Formula  Space group  Theory  Magnetic moment [μB/atom]
BaMgTi2O6  P-31m, #162  DFT (r2SCAN)  0.00